Ga3AlP3As (Pmm2), (010) slab, 9.7 Å film by LDA → calculated band gap 0.84 eV
Au4Ag3Sn2 (C2/m), (001) surface, 17.1 Å film by HSE06 → calculated band gap 0.00 eV
BiInSb2Se6 (Cm), sheet, 1 layer by HSEsol → calculated band gap 1.16 eV
Sb16TeSe5 (P2/m) by HSE06 → calculated band gap 0.00 eV